Calculated properties

| Crystal | Space group | System | Method | Remark | Result |
|---|---|---|---|---|---|
| SrMg3SnN4 | Cm | +1.5% biaxial strain in the (001) plane | PBEsol | - | energy relative to the unstrained cell 2.689 meV/atom; mean in-plane stress, positive in tension 1.949 GPa |
| Ga2STe2 | #109 | - | PBEsol | without LO-TO splitting | highest zone-center phonon 361 cm-1 |